Calculated properties

Calculations on NaScSi2O6 pyroxene with an optimally tuned hybrid (PBE-based) yield a theoretical difference between the minimum direct gap and the fundamental gap with the optimally tuned hybrid functional of 0.04 eV, a tuned fraction of short-range exact exchange of 35.0 % and a spread Ω of the Wannier function used in the optimal tuning of 0.91 Å².